Simulation summary

reaction Sc(Me-amd)3(g) + 1/2 Si2H6(g) → ScSi(s) + 3 C2H4(g) + 6 HCN(g) + 6 H2(g), Me-amd: N,N'-dimethylacetamidinate
functional: optB88-vdW//rev-vdW-DF2
remark: this method missed its lab check, putting depositions too far uphill
electronic reaction energy: 14.16 eV
reaction free energy with each gas at 1 bar (200 °C): 3.39 eV
reaction free energy with each gas at 1 bar (300 °C): 1.50 eV
reaction free energy with each gas at 1 bar (400 °C): -0.39 eV

gallium zinc oxide (amorphous, 1 Ga per 1 Zn), Ga atom (with a share of the trapped electrons; neighbours O at 1.87, 1.90 and 1.92 Å; nearest metal Zn at 2.32 Å; 4.51 Å from the defect) at interstitial H (charge -1; as a hydroxyl; nearest metals Zn at 2.3 Å, Zn at 2.4 Å, Ga at 2.6 Å, Zn at 2.9 Å and Ga at 2.9 Å)
functional: DFT (r2SCAN)
remark: a learned potential made the glass; metals trap two of the electrons; includes a lasting rearrangement of the glass
gain of s electrons in the atom's sphere (relative to the same atom without the defect): 0.12

GaN, substitutional Sr on the Ga site, charge 0, spin 1/2, about Cs symmetry, nucleus: Ga with 4 N at 1.92 to 1.96 Å, 1.96 Å from the atom with the most spin, mean of 2 alike
functional: r2SCAN on HSE06 geometries
remark: the isotropic part lacks core polarization; in a test radical the isotropic part was over 25% off the all-electron value
isotropic ⁶⁹Ga hyperfine coupling a: -78.9 MHz
axial ⁶⁹Ga hyperfine coupling b (A∥ = a + 2b): -1.80 MHz

β-Si3N4(0001) surface terminated with 6.0 NH2 and 6.0 NH per nm², band of the N-H stretch of hydrogen-bonded NH bonded to two Si (the lower in wavenumber of 2 such; one mode per cell) at the reacting site before the step N-H* + N-Hf(NH2)3* → (N)2Hf(NH2)2* + NH3 (earlier: HfCl4 binds at N-H and loses Cl as HCl, then NH3 replaces the grafted group's Cl with NH2, releasing HCl (three times)), simulation cell of 1.5 nm²
functional: r2SCAN+rVV10
remark: such values missed their lab check in r2SCAN+rVV10; rough for a hydrogen-bonded group
anharmonic wavenumber (Morse estimate): 2898 cm-1